Simulation summary

Calculations on a neutral Ru vacancy in B2 ruthenium aluminide (Pm-3m, no. 221) (supercell of 32 atoms) with GGA-PBEsol yield a DOS within ~0.4 eV of EF of 0.719 states/eV per atom.